{"formula": "Ni", "sg": "Fm-3m", "case": "substrate-free layer, 2.94 nm thick, parallel to the (100) plane, 17-layer slab at 300 K, current in the [011] direction, from site projections within atomic spheres", "xc": "DFT (PBEsol)", "share of the ballistic conductance carried by surface states (over 75% of their weight within 5 Å of the surface) [%]": 1}